crystal; space group; functional; 589 nm reflectivity [%]; n at 589 nm; k (589 nm); n at 193 nm; k (193 nm)
Pb4Sn4Se2TeS5; Pm; DFT-r2SCAN; 54.31; 5.189; 2.669; 0.934; 1.698